Computed values

Within vdW-DF3-opt2, NiAu2Si in No. 139 is found to have a DOS within ~0.2 eV of EF of 0.566 states/eV per atom and a Fermi velocity averaged over the Fermi surface of 5.308 10⁵ m/s.
GdSnN in No. 129 (at 2 GPa) was studied in HSEsol, where its DOS within ~0.2 eV of EF equals 0.363 states/eV per atom, its spin polarisation of the electronic states near the Fermi level equals 31.43 % and its max. atomic spin moment ms equals 6.912 μ_B.